Formula; Symmetry; Case; Functional; Remark; Principal ³¹P hyperfine value (smallest in size) [MHz]; Principal ³¹P hyperfine value (middle in size) [MHz]; Principal ³¹P hyperfine value (largest in size) [MHz]
3C-GaP; -; Mn substitutional on Ga (Mn_Ga), charge 0, spin 2, about C3v symmetry, nucleus: P with 4 Ga at 2.36 Å, 5.98 Å from the atom with the most spin, mean of 3 alike; HSE06; the isotropic part lacks core polarization; 3.06; 3.12; -5.15
cubic InP; F-43m, no. 216; Ge substitutional on P (Ge_P), charge 0, spin 1/2, about C1 symmetry, nucleus: P with 4 In at 2.55 to 2.58 Å, 4.13 Å from the atom with the most spin; HSE06; "sensitive to the k-mesh; the isotropic part lacks core polarization"; 3.89; 4.31; 51.1
Ge-I; -; vacancy–P defect pair (V_Ge–P_Ge), at the measured lattice, charge -2, spin 1/2, about Cs symmetry, nucleus: P with 3 Ge at 2.38 Å, part of the defect, 3.62 Å from the atom with the most spin; HSE06; "probably depends on the cell's size; sensitive to the k-mesh; the isotropic part lacks core polarization"; -6.42; -7.95; -8.53